Formula & Space group & System & Method & Remark & Result \\
\hline
ZnTaN2 & P4/mmm & on the lattice of MgTaN2 & r²SCAN & - & mean distance to the nearest neighbour 2.131 Å; mean distance from the Zn site to its 6 nearest neighbours 2.164 Å \\
InNaRb$_{2}$Cl$_{4}$ & P2/m & keeping the Rb$_{2}$NaInBr$_{4}$ lattice & r²SCAN & - & mean distance to the nearest neighbour 3.220 Å; mean distance from the Cl site to its 6 nearest neighbours 3.321 Å \\
AlAgRbF$_{6}$ & C2 & keeping the RbAgGaF$_{6}$ lattice & r²SCAN & - & mean distance to the nearest neighbour 1.964 Å; mean distance from the Al site to its 6 nearest neighbours 1.826 Å \\
AlCdPSe & R3m & keeping the ZnAlPSe lattice & r²SCAN & - & mean distance to the nearest neighbour 2.351 Å; mean distance from the Cd site to its 4 nearest neighbours 2.507 Å \\
Al$_{4}$FeMn$_{3}$ & P4/mmm & ε$_{biax}$ = +3% in the (110) plane, all other strains zero & PBEsol & - & mean distance to the nearest neighbour 2.523 Å; shortest distance from Mn to its first shell of neighbours 2.575 Å \\
Ru2NiPtO8 & Immm, orthorhombic & on the lattice of Ru2PdPtO8 & PBEsol & - & mean distance to the nearest neighbour 1.941 Å; mean distance from the Ni site to its 6 nearest neighbours 1.995 Å \\
Ga$_{4}$PAs$_{3}$ & Pm & keeping the Al$_{4}$PAs$_{3}$ lattice & r²SCAN & - & mean distance to the nearest neighbour 2.414 Å; mean distance from the Ga site to its 4 nearest neighbours 2.436 Å \\
SnCu$_{2}$SiO$_{6}$ & Pmm2 & applied [100]–[010] shear of +2.25% & HSE06 & not the ground state & mean distance to the nearest neighbour 1.816 Å; shortest distance from Si to its first shell of neighbours 1.623 Å; longest distance from Si to its first shell of neighbours 1.682 Å \\
Bi$_{2}$Ca & P2$_{1}$/m & keeping the CaSb$_{2}$ lattice & PBEsol & - & mean distance to the nearest neighbour 3.132 Å; mean distance from the Bi site to its first shell of neighbours 3.203 Å \\
VLi$_{5}$O$_{5}$ & C2/m & keeping the Li$_{5}$NbO$_{5}$ lattice & HSE06 & - & mean distance to the nearest neighbour 1.933 Å; mean distance from the V site to its 6 nearest neighbours 1.907 Å \\
SrBaAsI & R3m & ε$_{biax}$ = +1.6% in the (11$\bar{2}$0) plane, all other strains zero & HSE06 & - & mean distance to the nearest neighbour 3.288 Å; shortest distance from I to its first shell of neighbours 3.628 Å; longest distance from I to its first shell of neighbours 3.796 Å \\
Ta$_{2}$P$_{3}$ & P$\bar{6}$m2 & keeping the Mo$_{2}$P$_{3}$ lattice & r²SCAN & - & mean distance to the nearest neighbour 2.292 Å; mean distance from the Ta site to its 6 nearest neighbours 2.451 Å \\
NiTe & R-3m & +2% uniaxial strain along [1-100], other dimensions held & r²SCAN+D3(BJ) & - & mean distance to the nearest neighbour 2.477 Å; shortest distance from Te to its first shell of neighbours 2.477 Å; longest distance from Te to its first shell of neighbours 2.505 Å \\
Ti$_{3}$S$_{3}$Se$_{2}$Te & R3 & uniaxially strained by +3.6% along [0001], zero transverse strain & r²SCAN+D3(BJ) & - & mean distance to the nearest neighbour 2.477 Å; shortest distance from Ti to its first shell of neighbours 2.396 Å; longest distance from Ti to its first shell of neighbours 2.779 Å \\
SnCdAu$_{2}$S$_{3}$Se & Cm & keeping the Ag$_{2}$CdSnS$_{3}$Se lattice & HSE06 & doubtful: two programs disagree under PBEsol & mean distance to the nearest neighbour 2.406 Å; mean distance from the Au site to its 4 nearest neighbours 2.699 Å \\
AlPd$_{2}$Mg$_{2}$ & Immm & uniaxially strained by +1.5% along [001], zero transverse strain & r²SCAN & - & mean distance to the nearest neighbour 2.598 Å; shortest distance from Al to its first shell of neighbours 2.462 Å; longest distance from Al to its first shell of neighbours 2.462 Å \\
Al$_{3}$NiCoRu & P4mm & ε$_{biax}$ = +2% in the (001) plane, all other strains zero & r²SCAN & - & mean distance to the nearest neighbour 2.529 Å; shortest distance from Al to its first shell of neighbours 2.498 Å; longest distance from Al to its first shell of neighbours 2.987 Å \\
Zn$_{7}$CaO$_{8}$ & P3m1 & ε$_{biax}$ = +2.25% in the (10$\bar{1}$0) plane, all other strains zero & r²SCAN & - & mean distance to the nearest neighbour 2.006 Å; shortest distance from Zn to its first shell of neighbours 1.967 Å; longest distance from Zn to its first shell of neighbours 2.041 Å \\
Ga$_{4}$N$_{3}$Sb & P3m1 & keeping the Ga$_{4}$N$_{3}$As lattice & r²SCAN & - & mean distance to the nearest neighbour 2.001 Å; mean distance from the Sb site to its 4 nearest neighbours 2.535 Å \\
WCo & Pm$\bar{3}$m & keeping the CoFe lattice & r²SCAN & - & mean distance to the nearest neighbour 2.458 Å; mean distance from the W site to its 8 nearest neighbours 2.458 Å \\
SnTaSSe$_{3}$ & P3m1 & applied [11$\bar{2}$0]–[1$\bar{1}$00] shear of +1.5% & r²SCAN+D3(BJ) & - & mean distance to the nearest neighbour 2.598 Å; shortest distance from Se to its first shell of neighbours 2.621 Å; longest distance from Se to its first shell of neighbours 2.668 Å \\
W$_{5}$Mo$_{3}$ & I$\bar{4}$m2 & keeping the Nb$_{3}$W$_{5}$ lattice & r²SCAN & - & mean distance to the nearest neighbour 2.779 Å; mean distance from the Mo site to its 8 nearest neighbours 2.779 Å \\
CdPb$_{5}$S$_{5}$Se & P3m1 & uniaxially strained by +2% along [0001], zero transverse strain & HSE06 & - & mean distance to the nearest neighbour 2.897 Å; shortest distance from S to its first shell of neighbours 2.734 Å; longest distance from S to its first shell of neighbours 3.101 Å \\
TiNH & F$\bar{4}$3m & applied [001]–[110] shear of +1.5% & HSE06 & - & mean distance to the nearest neighbour 1.958 Å; shortest distance from Ti to its first shell of neighbours 1.956 Å; longest distance from Ti to its first shell of neighbours 2.096 Å \\